Simulation summary

diffusion of the Rh vacancy along the Σ5 (310)[001] symmetric tilt grain boundary in CsCl-type RhAl was studied in RPBE (remark: not checked against measurements), where its segregation energy referenced to the identical defect in bulk RhAl (negative values favor segregation) equals -0.15 eV.